Computed values

We ran PET-OMat-S (machine-learned potential) on TaAu3Se4 in P-43m, #215 and found that its incompressibility is 28 GPa.

We ran r²SCAN+SOC on CuAuSn in F-43m and found that its formation energy from the elements is -0.02 eV/atom.

We ran EV93 on a (11-20)-oriented InYSe2 surface in R3m, #160 (8.1 Å thick layer) and found that its calculated E_gap is 1.70 eV.

We ran r2SCAN on a (10-10)-oriented Al4YMg surface in P-3m1, #164 (4.8 Å thick layer) and found that its E_vac − EF is 3.56 eV.

We ran r2SCAN on the (110) surface of Pb2Sn2S3Se in P4mm (11.7 Å film) and found that its calculated E_gap is 1.43 eV.

When La3IrPt2 in C2/m is calculated with PBEsol, the density of electronic states g(E) within roughly 0.4 eV on either side of the Fermi level is 0.577 states/eV per atom, the arithmetic mean of the Voigt and Reuss shear moduli is 28.44 GPa, the aggregate Young's modulus Y (VRH) is 77.70 GPa, the isotropic Poisson ratio (VRH) is 0.366, the polycrystalline longitudinal sound velocity is 3.506 km/s and the polycrystalline transverse sound velocity is 1.611 km/s.

We ran r2SCAN on Cd2BaCs2Te4 in C2/m, #12 and found that its formation energy from the elements is -1.22 eV/atom.

When a (10-10)-oriented Mo6Nb surface in R-3, #148 (10.2 Å thick layer) is calculated with HSE12s, the calculated E_gap is 0.00 eV.

When a neutral As-site vacancy (VAs) (site 1 of 2) in Ca8As5S in I-4, #82 (supercell size: 28 atoms, reference: pure elements) is calculated with r2SCAN, the defect formation enthalpy ΔHf is 1.56 eV.

We ran r²SCAN+rVV10 on TiCoSn in Pnma and found that its density of electronic states g(E) within roughly 0.4 eV on either side of the Fermi level is 0.521 states/eV per atom.

We ran r²SCAN-L on Sn5Se5S in C2/m, #12 and found that its density of electronic states g(E) within roughly 0.4 eV on either side of the Fermi level is 0.408 states/eV per atom.

We ran PET-OMat-S (machine-learned potential) on the neutral Tc self-interstitial (Tc_i) in TcKCl3 in Cc, #9 (supercell size: 40 atoms, reference: pure elements) and found that its defect formation enthalpy ΔHf is 2.73 eV.

When PbCu2Te3 in Cm, #8 is calculated with PET-MAD-S 1.6 (machine-learned potential), the V/N is 30.0 Å^3/atom.

When a (110) film of GaIrRuCr (approximately 10 Å thick, with Mn on the outermost Cr sites) is calculated with PBEsol, the calculated E_gap is 0.00 eV.

When Ga5N2As2Sb in R3m, #160 is calculated with r²SCAN+D3(BJ), the formation energy from the elements is -0.08 eV/atom.

When Sn incorporated on the Al sublattice (SnAl) in hexagonal AlCsF4 (1 out of 6) is calculated with LDA, the calculated largest energy gap near the Fermi level is 3.411 eV and the calculated E_LUMO − E_HOMO is 0.283 eV.